DFT results

formula, space group, functional, remark, result
orthorhombic ordered In0.25Al0.75Sb, #25, DFT (r2SCAN), -, volume 30.8 Å^3/atom
orthorhombic ordered Hf0.5Zr0.5Ga, #38, PET-OMAD-S (machine-learned potential), -, formation energy -0.63 eV atom⁻¹
rhombohedral HfZr2C2, #166, DFT-PBEsol, -, ρλ figure of merit for basal-plane transport 17.38 10⁻¹⁶ Ω m²; ρ_0λ along c 41.87 10⁻¹⁶ Ω m²; isotropic Poisson ratio (VRH) 0.258; longitudinal wave velocity of the polycrystalline aggregate 5.642 km/s; polycrystalline transverse sound velocity 3.223 km/s; Θ_D (elastic) 432.4 K
tetragonal CaHf2Pt2, #139, rVV10, -, formation energy -0.86 eV atom⁻¹
cubic ordered NaCaAs0.75P0.25, #215, DFT (r2SCAN), -, electron effective mass 0.62 m_0
V3CoIr2, C2/m, DFT (LDA), -, volume 12.5 Å^3/atom
rhombohedral Mo3S5Se, #146, r2SCAN+rVV10, without LO-TO splitting, highest phonon wavenumber at q = 0 (without LO–TO splitting) 467 1/cm
monoclinic In2Al4Se3S3, #8, HSE06+D3(BJ), -, formation energy -0.80 eV atom⁻¹
CaYCuZn, F-43m, PET-OMat-S (machine-learned potential), -, bulk modulus B_0 49 GPa
CsBeAs, P-6m2, MACE-MPA-0 (machine-learned potential), -, elastic constant C44 21.26 GPa; isotropic Poisson ratio (VRH) 0.208; longitudinal wave velocity of the polycrystalline aggregate 4.253 km/s; polycrystalline transverse sound velocity 2.582 km/s; Θ_D (elastic) 283.0 K
tetragonal ordered Sn0.2Si0.8, #119, DFT-PBEsol, -, volume 22.6 Å^3/atom
BaMgAsF, P4/nmm, DFT-PBEsol, -, formation energy -2.09 eV atom⁻¹